When Co_Hf in monoclinic HfO2 (P21/c) (net spin 3 μB at charge +2 and 2 μB at charge +1, in a metastable form at charge +2) is calculated with DD-r2SCAN (remark: the same atoms are lower as another defect; the spin is unsure; the host also self-traps holes; such values missed their lab check), the vertical optical ionization energy, hole to the valence band, initial charge state +2 is 1.98 eV.